First-principles data

formula & system & method & remark & core-level N 1s binding-energy shift (relative to N bonded to 2 C and Hf in gaseous HfCp(NMe2)3, a mean over 3 such atoms) [eV] & final-state (screening) part of the N 1s shift (relative to N bonded to 2 C and Hf in gaseous HfCp(NMe2)3, a mean over 3 such atoms) [eV] \\
\hline
hydroxylated hexagonal La2O3(0001), with 10.0 OH per nm² & N atom (in C7H12HfNO; bonded to 2 C and Hf, and to La of the surface) of the adsorbed product of the step O-Hf(C5H5)(NMe2)2* + H2O → O-Hf(C5H5)(NMe2)(OH)* + HNMe2 (earlier: HfCp(NMe2)3 binds at O-H and loses NMe2 as HNMe2), coverage 0.83 per nm² & r²SCAN ΔSCF on r²SCAN+rVV10 geometries & not checked against measurements; one of several forms of this termination; the surface is metastable, as it has a lower form; the product may have lower forms; a little less sure, as it converged slowly & -1.63 & -0.88 \\